According to r2SCAN meta-GGA, Zn2LiGaSe4 [Amm2, orthorhombic] has a CBM effective mass of 0.14 m_e. According to GGA-PBEsol, Ce2Ir3PdSi4 [P-4m2, tetragonal] has an atomic volume of 16.8 A^3/atom. At the r2SCAN meta-GGA level, V2Cr3 [I4/mmm, tetragonal] (-2% biaxial strain in the (001) plane) shows an a of 2.817 Å, a c of 14.65 Å, a crystal density of 7.365 g/cm^3, an average nearest-neighbour interatomic distance of 2.445 Å, a minimum first-shell coordination distance d_min of V of 2.469 Å and a distance from V to its farthest first-shell neighbor of 2.918 Å. According to GGA-PBEsol, TaNiP [Pnma] has an atomic volume of 12.6 A^3/atom. According to GGA-PBEsol, Mg2CdAs2O8 [P-1, triclinic] has an atomic volume of 12.9 A^3/atom. According to HSE06 hybrid DFT, potassium tetrachloroplumbate(II) [C2/m, monoclinic] has a calculated minimum direct band gap of 4.531 eV. At the GGA-PBEsol level, AgCuO2 [P2_1/c, monoclinic] (+5.4% shear strain between [100] and [010]) shows a calculated electronic band gap of 0.00 eV. At the HSEsol level, LaScNb2Si2 [Ima2, orthorhombic] (on the lattice of LuScNb2Si2) shows a D(E) averaged from about 0.4 eV below to about 0.4 eV above EF of 0.544 states/eV per atom.